DFT results

Formula & Space group & Case & Functional & Remark & Substitution energy [eV] \\
\hline
GaAl2BAs4 & R3m, no. 160 & germanium substitutional on gallium, 1 out of 4 & GGA-PBEsol & doubtful & 1.2 \\